We ran HSE06 on r²SCAN+rVV10 geometries on P42/nmc tetragonal Hf₀.₇₅Zr₀.₂₅O₂, Gd on 6.25% of cation sites, compensating O vacancies on 1.56% of O sites (unstressed, disorder represented by a single Hf₂₃Zr₇Gd₂O₆₃ quasirandom cell) (remark: the same calculation in r2SCAN+rVV10 missed its lab check) and found that its energy relative to the polar Pca21 phase is 30.6 meV per formula unit.
When an O atom (bonded to 4 Zn; 3.09 Å from the defect) at an O vacancy holding one H (charge +1; as H on metal; the missing O was bonded to 1 In and 3 Zn; nearest metals Zn at 2.0 Å, Zn at 2.2 Å, In at 2.6 Å, Zn at 2.7 Å and Zn at 3.2 Å) in amorphous In-Zn oxide (In:Zn = 1:5) is calculated with r2SCAN (remark: not checked against measurements; a learned potential made the glass; without the cell's charged background, about 0.2 eV higher per unit of positive charge; with the core hole its sign may differ), the initial-state O 1s binding-energy shift (relative to its element's mean in the defect-free film) is -0.35 eV and the initial-state O 1s binding-energy shift (relative to the same atom without the defect) is 0.04 eV.
We ran r²SCAN on r²SCAN+rVV10 geometries on the reaction Si-O + HCl → Si-Cl + H-O of one molecule with one Si-O bond in amorphous SiOₓ with x = 1.5 (modelled as Si44O66) (at one 1.63 Å bond picked as typical, with the attacked Si bonded to 3 O and 1 Si, and the leaving O to 2 Si at an angle of 146° to the bond) (remark: not checked against measurements; the glass is a bond-switching model) and found that its energy of the molecule beside the bond before it reacts (relative to the free gas and the empty glass) is 0.44 eV.
When Rh interstitial in a-Zn₂SiO₄ (charge state q = 0, lowest-energy site per supercell, averaged over supercells) is calculated with r2SCAN (remark: a learned potential made the glass), the Bader charge of Rh is 0.26 e and the net spin moment is 1 μB.
When the attack of water on silicon (modeled by the Si(SiH₃)F₂-H cluster), aided by H₃PO₄(aq), with rupture of the Si–H bond (1 M etchant, 3 more waters treated explicitly, associative channel) is calculated with r²SCAN-D4/SMD//B3LYP-D4 (remark: this method missed its lab check; the change with temperature is unreliable), the log10 of the Eyring rate per bond in s⁻¹ (80 °C, 1 mol/L of etchant) is 4.7 and the log10 of the Eyring rate per bond in s⁻¹ (160 °C, 1 mol/L of etchant) is 4.4.
We ran LAK on r²SCAN geometries on an O atom (neighbours Ga at 1.90 Å (which has 5 O), Zn at 1.95 Å (4 O), In at 2.13 Å (5 O), Zn at 2.48 Å (4 O); 2.6 Å from the defect) at an O vacancy holding two H (charge 0; as two H on metals; the missing O was bonded to 3 In and 1 Zn; nearest metals Zn at 2.3 Å, In at 2.3 Å, In at 2.4 Å, In at 2.5 Å and In at 3.0 Å) in amorphous 1:3:6 indium-gallium-zinc oxide (remark: such values missed their lab check; a learned potential made the glass) and found that its quadrupole coupling C_Q of ¹⁷O is 2.87 MHz and its field-gradient asymmetry η is 0.19.
When a slab model of the antipolar orthorhombic Pbca ZrO₂ (100) surface (free-standing, 6 cation layers) (top and bottom surfaces each with 2 H₂O added per 27 Å², Miller indices of the 10.1 × 5.3 × 5.1 Å cell) is calculated with LDA on r²SCAN+rVV10 geometries (remark: the same calculation in r2SCAN+rVV10 missed its lab check; the bare film is only metastable), the energy change from the bare film (per H2O taken up, negative if favorable) is -1.983 eV.
When the reaction HCl* → Cl* + H* on Si-terminated Mo3Si(110) precovered with 8.9 C per nm² (1.35 nm² cell) is calculated with rev-vdW-DF2 (remark: this method missed its lab check on clean surfaces' barriers; the surface itself rearranges; may include a further rebuilding of the surface), the activation barrier from the adsorbed reactant is 0.21 eV and the reverse activation barrier from the separately adsorbed products is 1.91 eV.
We ran RPBE//r²SCAN+rVV10 on the reaction SnH2* → SnH* + H* (decomposition of an adsorbed fragment; the group's H moves to a surface Ge atom that is bonded to its site) bridging neighbouring atoms of two dimers in one row (Ge and Ge) on Ge/Si(001)-2×1 with its top layer made of Ge and nothing else adsorbed (cell area 2.36 nm²) (remark: not checked against measurements; the reference surface relaxed to a lower form) and found that its reaction energy is -0.27 eV and its reaction energy (to the product, at the best site found) is -0.59 eV.
We ran DD-PBE0 on HSE06 geometries on a rhenium-on-aluminum substitution (ReAl) in alpha-alumina (space group R3̄c) (charge +2, spin 1, about C1 symmetry, nucleus: Re with 6 O at 1.88 to 2.00 Å, part of the defect and with the most spin) and found that its net spin on the atom (in its Voronoi cell) is 1.483 electrons.
We ran r2SCAN on interstitial Br in HfN (space group Fm-3m) (Br takes a site of N and pushes that atom out, under 1 bar of Br2, if no compound forms) (remark: not checked against measurements; the small cell strains the interstitial, raising its energy) and found that its log10 of the solubility in Br atoms per host atom (100 °C) is -140.8, its log10 of the solubility in Br atoms per host atom (400 °C) is -80.1 and its log10 of the solubility in Br atoms per host atom (800 °C) is -51.9.
When an O vacancy with one H 3.0 Å away (charge 0; as H on metal; the missing O was bonded to 3 Ga; the metals nearest to the vacant site are Ga at 1.6 Å, Ga at 1.8 Å, Ga at 2.2 Å, Ga at 3.5 Å and Ga at 3.5 Å) in a-In-Ga-O (cation ratio In:Ga = 1:5) is calculated with r2SCAN (remark: not checked against measurements; a learned potential made the glass; this form is never the stable one in HSE06), the standard deviation of the whole ESR pattern from In, Ga and H hyperfine splittings is 83.0 mT, the standard deviation of the whole ESR pattern from In, Ga and H hyperfine splittings (without the nucleus that adds most) is 16.9 mT and the participation ratio of the spin (as a share of a cell of about 180 atoms) is 0.035.
When the reaction hfac* → CF3C(O)CC(CF3)O* + H* on Al/Cu-terminated θ-CuAl2(101) (hfac: hexafluoroacetylacetonate) is calculated with harmonic transition-state theory on RPBE//rev-vdW-DF2 (remark: the surface itself rearranges), the log10 of the forward rate constant in s⁻¹ (200 °C) is -2.3, the log10 of the forward rate constant in s⁻¹ (300 °C) is 0.4, the log10 of the forward rate constant in s⁻¹ (400 °C) is 2.4 and the log10 of the backward rate constant in s⁻¹ (300 °C, per site at unit coverages) is 2.6.
We ran PBEsol + Kubo-Greenwood on a random distribution of vanadium vacancies in trivanadium silicide (space group Pm3̄n) (defects on 6.2 out of 100 sites in the crystal or 8% of vanadium positions, ferromagnetic start, no atomic motion, orientational average, majority and minority spins conducting in parallel) (remark: spin mixing could raise it) and found that its residual resistivity is 106 μΩ cm and its residual resistivity per defect concentration is 17 μΩ cm per % of sites.
We ran r²SCAN+rVV10 on SiH2(NEt2)2 adsorbed on hydroxylated β-Ga2O3(010), with 5.8 terminal OH and 5.8 bridging OH per nm² (non-dissociative adsorption, θ = 0.49 nm⁻²) (remark: at best metastable, as a reacted form is lower in r2SCAN+rVV10) and found that its deformation energy of the surface is 0.11 eV, its deformation energy of the adsorbate is 0.22 eV, its interaction energy of the deformed adsorbate and surface is -1.49 eV and its nonlocal dispersion term of the adsorption energy is -0.71 eV.
We ran r²SCAN+rVV10 on the reaction Zr(SCH3)4* → Zr vacancy + Zr(SCH3)4(g) at a top Zr atom (originally bonded to 6 F; already out on the surface, 6.4 Å from its lattice site) on F-terminated m-ZrO₂(1̄11) (18.0 F nm⁻²) (restructured surface, 1.33 nm² supercell) (remark: not checked against measurements; a state may be metastable; includes a rearrangement of the surface; the surface has many rebuilt forms, and lower ones may exist; the surface is metastable, as it has a lower form) and found that its desorption energy of the etch product is 3.69 eV.
We ran B2GP-PLYP-D3(BJ)//ωB97X-D3(BJ) on the gas-phase ion-pair formation e⁻ + Zr(OMe)4(SMe2) → Zr(OMe)3(SMe2)⁺ + OCH3⁻ + e⁻ (remark: not checked against measurements) and found that its thermochemical threshold energy at 0 K is 7.62 eV.
We ran r²SCAN-D4/SMD//B3LYP-D4 on the oxidative attack of aqueous HO₂⁻ on the Ge–Si bond of the GeH(GeH₃)₂–SiH₃ cluster model of SiGe (microsolvated by 3 additional H2O, c(etchant) = 1 mol/L, oxidation in multiple steps) (remark: this method missed its lab check; the change with temperature is unreliable; ωB97M-V's barriers for Ge and SiGe are far above those from measured etch rates) and found that its log10 of the Eyring rate per bond in s⁻¹ (80 °C, 1 mol/L of etchant) is 6.7.
We ran r2SCAN on the Ta-H pair (Ta on Mo's site and interstitial H) in Mo (space group Im-3m) (108-site supercell, 3.62 Å apart, sharing 1 host neighbour, H beside 4 Mo) (remark: not checked against measurements) and found that its binding energy (positive if they attract) is 0.020 eV.
When a regular Si-Si bond near the SiO₂/relaxed Si₀.₅Ge₀.₅(001) interface (0.7 Å into the Si0.5Ge0.5 from interface 2, total charge 0, reaction: Si-Si + HF → Si-F + H-Si) is calculated with HISS (remark: one path at one site in one model; not checked against measurements), the energy of the initial state relative to the neutral site alone and HF in the gas is 0.12 eV, the energy of the transition state relative to the neutral site alone and HF in the gas is 1.92 eV and the energy of the final state relative to the neutral site alone and HF in the gas is -0.02 eV.
When a Zn atom (bonded to 5 O; to 4 O without the defect; 2.68 Å from the defect) at interstitial H (charge -1; as a hydroxyl; nearest metals In at 2.7 Å, Zn at 2.7 Å, Ga at 2.8 Å, Zn at 2.8 Å and Zn at 3.3 Å) in amorphous 5:1:6 indium-gallium-zinc oxide is calculated with r2SCAN (remark: not checked against measurements; a learned potential made the glass; it may ionize in a larger cell; metals trap two of the electrons, and in HSE06 such forms are almost never as stable as charge +1; without the cell's charged background, about 0.2 eV higher per unit of positive charge; with the core hole its sign may differ), the initial-state Zn 1s binding-energy shift (relative to its element's mean in the defect-free film) is -0.38 eV and the initial-state Zn 1s binding-energy shift (relative to the same atom without the defect) is -0.37 eV.
We ran transition-state theory on r²SCAN+rVV10 on one triplet O2 molecule in amorphous Zr2Al2O7 (at one cell's bottleneck, centred 1.18 Å from the nearest atom of the undisturbed glass, closest contact O to Al 1.89 Å) (remark: not checked against measurements; a learned potential made the glass; bonds of the glass change; the search can miss sites where the gas takes an electron or reacts; for the intact gas, which may also react with the glass; the gas is partly an ion, which semilocal DFT favours; some of the gas's spin passes to the glass; a lower path may be missing; uncertain by an order of magnitude or more; a real film may be far more permeable) and found that its log10 of the permeability in mol/(m s Pa) (that cell's, dilute gas, 25 °C) is -101.7, its log10 of the permeability in mol/(m s Pa) (that cell's, dilute gas, 200 °C) is -70.1 and its log10 of the permeability in mol/(m s Pa) (that cell's, dilute gas, 400 °C) is -54.1.
We ran r²SCAN+rVV10 on Cl-passivated Ge(100)-(2×1), one Cl per dimer atom, with 18.8 O per nm² adsorbed (1.28 nm² supercell) (remark: a rebuilt layer, which a real surface needn't reach) and found that its mean Bader charge before the modification (lifted surface Ge bonded to 3 O of the added atoms) is 0.41 e and its mean Bader charge after the modification (lifted surface Ge bonded to 3 O of the added atoms) is 2.40 e.
When the reaction CH3NH2* → CH3NH* + H* on Si/Ti-terminated Ti5Si3(0001) is calculated with optB88-vdW//rev-vdW-DF2 (remark: the same calculation in rev-vdW-DF2 missed its lab check; the program warned about an electronic state), the activation barrier from the adsorbed reactant is 0.75 eV and the energy of the transition state relative to the gas-phase reactant is -0.69 eV.